When the (11-20) facet of La2PtSe (lanthanum platinum selenide) (P6_3/mmc, No. 194) (6.2 Å thick) is calculated with vdW-DF2, the valence band maximum below the vacuum level is 3.41 eV.
We ran hybrid DFT (HSE06) on a 2D form of Pt4S3Se5 (remark: doubtful) and found that its valence band maximum below the vacuum level is 6.25 eV.
We ran vdW-DF-cx on the (11-20) facet of KHBr2 (P6_3/mmc, No. 194) (5.1 Å thick) and found that its valence band maximum below the vacuum level is 6.75 eV.
We ran r²SCAN+D3(BJ)-ATM on a 2D form of Ge2PtS2Te2 and found that its valence band maximum below the vacuum level is 6.09 eV.
We ran HSE06+D3(BJ) on a sheet of ScTeI (P3m1) (4 layers) (remark: doubtful: the run may have ended in a false, metastable or unconverged electronic or spin state) and found that its valence band maximum below the vacuum level is 3.38 eV.
When the (0 1 0) facet of LiSrAs (lithium strontium arsenide) (Pnma, No. 62) (6.7 Å thick) is calculated with DFT (r2SCAN), the valence band maximum below the vacuum level is 3.33 eV.
When a slab cut parallel to the (110) plane of SrTcO3 (strontium technetium oxide) (about 10 Å thick, orientation given in the ordered crystal's axes, with selenium in place of the outermost oxygen) is calculated with DFT (LDA), the valence band maximum below the vacuum level is 4.60 eV.
When a sheet of WTe2 (P-6m2) (3 layers) is calculated with hybrid DFT (HSE06), the valence band maximum below the vacuum level is 4.95 eV.
When the (11-20) facet of MgCd2ZnS4 (magnesium cadmium zinc sulfide) (R3m, No. 160) (10.0 Å thick) is calculated with hybrid DFT (HSE06), the valence band maximum below the vacuum level is 6.68 eV.
We ran DFT (r2SCAN) on the (0 1 0) facet of Mg2Zn2S3Te (Cm, No. 8) (4.0 Å thick) and found that its valence band maximum below the vacuum level is 6.46 eV.
When the (1 0 0) facet of Ga4AlN3P2 (C2, No. 5) (15.4 Å thick) is calculated with optB88-vdW, the valence band maximum below the vacuum level is 5.54 eV.
We ran vdW-DF-C09 on the (0 0 1) facet of Sr2La2O5 (strontium lanthanum oxide) (Cmce, No. 64) (13.6 Å thick) and found that its valence band maximum below the vacuum level is 3.78 eV.
We ran hybrid DFT (HSE06) on the (11-20) surface of La2LuScO6 (P-6m2) (3.8 Å film) and found that its valence band maximum below the vacuum level is 5.97 eV.
We ran DFT (LDA) on the (0 1 0) facet of KCl2 (potassium chloride) (C2/m, No. 12) (8.7 Å thick) and found that its valence band maximum below the vacuum level is 5.85 eV.
We ran hybrid DFT (HSE06) on the (110) surface of Rb2VF2Cl4 (C2/m) (22.4 Å film) and found that its valence band maximum below the vacuum level is 7.61 eV.
When the (0 0 1) facet of AgBO2 (C2/c, No. 15) (3.8 Å thick) is calculated with HSE12, the valence band maximum below the vacuum level is 7.56 eV.